Simulation summary

Ag3La2RbTe8 (No. 99) / r²SCAN+rVV10 / cell volume per atom 30.4 Å³ per atom